DFT results

| formula | symmetry | theory | ΔEf [eV/atom] |
|---|---|---|---|
| CdPtO3 | R-3 | r²SCAN | -0.89 |
| Cs4TaAsS3 | P21 | HSE06+D3 | -1.18 |
| Li1 P1 Se1 Zn2 | No. 160 | r²SCAN+rVV10 | -0.70 |
| Ba1 Ge1 O6 Sr2 | No. 36 | r²SCAN+rVV10 | -2.53 |
| F1 La2 N1 Se1 | No. 11 | r²SCAN | -2.75 |
| Hf1 Mo2 O6 | No. 14 | r²SCAN+U | -2.62 |
| Au2 C2 Si1 Ti4 | No. 160 | r²SCAN | -0.69 |
| Ba2GaSbO6 | Fm-3m | r²SCAN | -2.42 |
| Ca3 Na1 S3 Si1 | No. 50 | r²SCAN | -1.82 |
| In3 Pt2 | No. 164 | r²SCAN+rVV10 | -0.59 |
| Na2 S3 Si1 | No. 36 | r²SCAN | -1.16 |
| C1 Ru3 W3 | No. 227 | r²SCAN | 0.14 |